{"formula": "K2PtC2", "sg": "P-3m1", "case": "B_C defect, B doping level: 16.7%", "xc": "RPBE", "calculated maximum gap around the Fermi energy [eV]": 0.886, "calculated energy separation between the highest filled and lowest empty states [eV]": 0.000}
{"formula": "MgNi4S8", "sg": "R-3m", "case": "Sn_Ni defect (site 2 of 2), on 1 of 8 sublattice sites", "xc": "r2SCAN", "remark": "doubtful", "average DOS within approximately ±0.4 eV of the Fermi level [states/eV per atom]": 0.324, "spin polarization near EF [%]": 62.23}
{"formula": "Li2ZnGe", "sg": "F-43m", "case": "In_Zn defect, on 1 of 8 sublattice sites", "xc": "PET-MAD-S 1.6 (machine-learned potential)", "substitution energy E_sub [eV]": 0.95}
{"formula": "GaAl2InO6", "sg": "R3", "case": "Ga_In (q = 0) defect, pure-element reservoirs, 40-atom supercell", "xc": "PBEsol", "ΔEf [eV]": -0.83}
{"formula": "YRu3B2", "sg": "P6/mmm", "case": "Hf substituting for Y, 1 in 6", "xc": "PBEsol", "lattice parameter a [Å]": 5.433, "unit cell dimension c [Å]": 2.995, "doped-site bond distance d_avg, averaged over the 20 nearest neighbours [Å]": 3.083, "change in average atomic volume [%]": -0.627}
{"formula": "InGa4AlN6", "sg": "P3m1", "case": "C_N defect (site 5 of 6), on 1 of 24 sublattice sites", "xc": "PBE", "remark": "doubtful", "total spin moment ms of the cell [Bohr magnetons]": 0.234, "highest spin magnetic moment among all atomic sites [Bohr magnetons]": 0.072}
{"formula": "InGa2Al2P5", "sg": "Pm", "xc": "HSE06@PBE", "calculated energy band gap [eV]": 2.09}
{"formula": "HfWO4", "sg": "Pc", "xc": "PBE", "average DOS within approximately ±0.4 eV of the Fermi level [states/eV per atom]": 0.365}
{"formula": "Al4AsPS3", "sg": "P-6m2", "xc": "PET-OMAD-S (machine-learned potential)", "remark": "doubtful: the cell and its end members may not have kept one structure", "formation energy referenced to the P-6m2 phases of Al4P2S3 and Al4As2S3 [meV per atom]": 20.23}
{"formula": "CuNi2O4", "sg": "Fd-3m", "xc": "PBEsol", "net magnetic moment μ [μ_B/atom]": 0.09}
{"formula": "niobium(IV) selenide", "sg": "P63/mmc", "case": "V_Se (q = 0) defect, Nb-rich case, periodic cell with 24 atoms", "xc": "PET-MAD-S 1.6 (machine-learned potential)", "remark": "doubtful: it includes the strain energy of another functional's geometry", "ΔEf [eV]": 1.16}
{"formula": "SrCaSn2O6", "sg": "Fm-3m", "xc": "LDA", "electron effective mass m* [m_0]": 0.23}
{"formula": "GaAlNAs", "sg": "P3m1", "case": "(11-20) surface, 5.3 Å film", "xc": "PBEsol", "calculated min. direct gap [eV]": 0.811}
{"formula": "CoPdSi2", "sg": "P21", "case": "(001) surface, 9.3 Å film", "xc": "MACE-MPA-0 (machine-learned potential)", "surface energy σ [J/m²]": 1.29}
{"formula": "Li2F", "sg": "P-3m1", "case": "(11-20) surface, 4.3 Å film", "xc": "RPBE", "remark": "doubtful: it includes the strain energy of another functional's geometry", "surface energy σ [J/m²]": 0.39}
{"formula": "Pb3S2Se", "sg": "P-3m1", "case": "Sb_S defect, on 1 of 8 sublattice sites", "xc": "PBEsol", "lattice parameter a [Å]": 4.209, "unit cell dimension c [Å]": 10.47, "doped-site bond distance d_avg, averaged over the 6 nearest neighbours [Å]": 3.039, "change in average atomic volume [%]": 1.018}
{"formula": "Pt2Al3", "sg": "P-3m1", "case": "V_Pt (q = 0) defect, Al-rich case, periodic cell with 30 atoms", "xc": "r2SCAN", "ΔEf [eV]": 0.66}
{"formula": "(010)-oriented antimony orthophosphate surface", "sg": "P21/m", "case": "d_slab = 10.9 Å", "xc": "PBE+D3", "electron affinity (EA) [eV]": 3.34}
{"formula": "LaAl2Ge2", "sg": "P-3m1", "xc": "optB86b-vdW", "average DOS within approximately ±0.4 eV of the Fermi level [states/eV per atom]": 0.370}
{"formula": "(001)-oriented YSc4N5 surface", "sg": "I4/m", "case": "d_slab = 9.1 Å", "xc": "LDA", "remark": "doubtful: it includes the strain energy of another functional's geometry", "surface energy σ [J/m²]": 1.42}
{"formula": "TiGeO4", "sg": "Cmmm", "case": "(010) surface, 9.6 Å film", "xc": "PBE+U", "electron affinity (EA) [eV]": 6.16}
{"formula": "(110)-oriented Fe3Ni2 surface", "sg": "I4/mmm", "case": "d_slab = 3.5 Å", "xc": "PBE", "average DOS within approximately ±0.2 eV of the Fermi level [states/eV per atom]": 1.081, "spin polarization near EF [%]": -68.05, "highest spin magnetic moment among all atomic sites [Bohr magnetons]": 2.929}
{"formula": "Al2PAs", "sg": "Pmn21", "case": "V_Al (q = 0) defect (next to 3 As and 1 P), pure-element reservoirs, 32-atom supercell", "xc": "PET-OMat-S (machine-learned potential)", "ΔEf [eV]": 4.39}
{"formula": "SiSn", "sg": "P63mc", "xc": "PBEsol", "remark": "doubtful: the gap is so narrow that the bands may be crossed or inverted", "calculated min. direct gap [eV]": 0.117}